DFT results

At the DFT-PBEsol level, Ti-site Hf in Co1 Si1 Ti1 (P-62m) (1 in 9) shows a substitution energy of 0.10 eV.